Al1 Cu1 Ga1 (F-43m, No. 216), neutral Ga monovacancy, 24-atom cell, chemical potentials of the pure elements by PBE+D3 (remark: doubtful: it includes the strain energy of another functional's geometry) → E_f 1.85 eV
ordered Hf0.75Zr0.25Se2 (P-3m1, No. 164), neutral Hf monovacancy (site 2 of 2), 36-atom cell, chemical potentials of the pure elements by LDA (remark: doubtful: it includes the strain energy of another functional's geometry) → E_f 7.39 eV
LaAuAl3 (I4mm), neutral Al-on-Au antisite, 25-atom cell, from the pure elements by PBE+D3 (remark: doubtful: it includes the strain energy of another functional's geometry) → E_f 1.42 eV
α-germanium(II) telluride, neutral Ge monovacancy, 32-atom supercell, Te-rich conditions by r2SCAN → E_f 0.57 eV
ordered Sn0.2Si0.3Ge0.5 (Cm, No. 8), neutral Ge-on-Si antisite defect (site 1 of 2), 30-atom cell, chemical potentials of the pure elements by WC (remark: doubtful: it includes the strain energy of another functional's geometry) → E_f -0.03 eV
As1 Ga3 P1 Sb1 (P3m1, No. 156), neutral interstitial Cu atom, 24-atom cell, chemical potentials of the pure elements by PBE+D3(BJ) (remark: doubtful: it includes the strain energy of another functional's geometry) → E_f 2.12 eV
Al1 As3 Ga2 (I-4m2, No. 119), neutral Ga monovacancy, 54-atom cell, chemical potentials of the pure elements by PBE → E_f 3.22 eV
C2 Si1 Ti1 (P6_3mc, No. 186), neutral Si-on-C antisite defect (next to 3 Si and 1 Ti), 32-atom cell, chemical potentials of the pure elements by PET-MAD-S 1.6+D3(BJ) (machine-learned potential) → E_f 2.01 eV
ordered Ga0.5Al0.5N (P3m1, No. 156), neutral Al-on-Ga antisite defect, biaxially strained by +0.5% in the (0001) plane, supercell of 36 atoms, pure-element chemical potentials by WC (remark: doubtful: it includes the strain energy of another functional's geometry) → E_f -1.86 eV
B2 La1 Rh3 (P6/mmm, No. 191), neutral Rh-on-B antisite defect, 36-atom cell, chemical potentials of the pure elements by r2SCAN → E_f 1.83 eV
alpha-quartz SiO2 (P3121), neutral Li interstitial, 27-atom cell, Si-rich by LDA (remark: doubtful: it includes the strain energy of another functional's geometry) → E_f 0.83 eV
Mg2 O8 Pd3 (P6_3mc, No. 186), neutral O monovacancy (next to 3 Pd), 26-atom cell, chemical potentials of the pure elements by SCAN (remark: doubtful: it includes the strain energy of another functional's geometry) → E_f 1.98 eV